Simulation summary

Task: estimate the r²SCAN result for the francium sodium gallium fluoride Fr2NaGa3F12 [R-3m].
Answer: distance between the nearest gallium and fluorine atoms 1.83 angstrom, distance between the nearest sodium and fluorine atoms 2.27 angstrom and distance between the nearest francium and fluorine atoms 3.13 angstrom

Task: estimate the r2SCAN+rVV10 result for CsCeS2 [R-3m].
Answer: Vzz at the Cs nucleus -14.5 ×10²¹ V/m², cesium electric field gradient (EFG) asymmetry parameter 0.00, magnitude of the Cs quadrupole coupling constant 1.20 MHz, highest NQR transition frequency for Cs 0.258 MHz, Vzz at the S nucleus 0.22 ×10²¹ V/m² and sulfur electric field gradient (EFG) asymmetry parameter 0.00

Q: What does r2SCAN shifted to the HSE06 gap give for K2ZrTiO5 [Cmc21]?
A: The refractive index n along [100] at λ = 589 nm is 1.89, the refractive index nb at 589 nm is 1.90 and the refractive index nc at 589 nm is 1.88.

Q: What does r2SCAN+rVV10 give for C7H6ClNO4S [P-1]?
A: The mh* at 9° from [1−10] is 6.7 m0, the mh* at 15° from [11−1] is 15 m0 and the mh* at 21° from [011] is 25 m0.

Q: What does r²SCAN give for the Mg-Fe-Rh-Ir compound MgFeRhIr [F-43m]?
A: The ε′(633 nm) is 0.51 and the ε″(633 nm) is 32.

Q: What does r²SCAN give for the Rh-Pt-Cu compound Rh5Pt6Cu [Immm]?
A: The plasma energy is 4.61 eV, the root-mean-square Fermi velocity is 3.03 ×10⁵ m/s, the electrical resistivity times electron MFP is 8.12 ×10⁻¹⁶ Ω m², the ħω_p,min is 4.29 eV, the maximum plasma energy ħω_p is 4.92 eV and the best-axis ρλ is 7.11 ×10⁻¹⁶ Ω m².

Q: What does r2SCAN+rVV10 give for Mg(ClO4)2·2H2O [C2/m]?
A: The magnitude of the H quadrupole coupling constant is 0.287 MHz, the highest NQR transition frequency for H is 0.225 MHz, the Vzz at the Cl nucleus is -2.03 ×10²¹ V/m², the chlorine electric field gradient (EFG) asymmetry parameter is 0.46, the magnitude of the Cl quadrupole coupling constant is 4.01 MHz and the highest NQR transition frequency for Cl is 2.07 MHz.

Task: estimate the r²SCAN result for the V-Mn-Ir compound VMn3Ir12 [P4/mmm].
Answer: worst-axis ρ0λ 13.7 ×10⁻¹⁶ Ω m² and degree of transport spin polarisation 8 %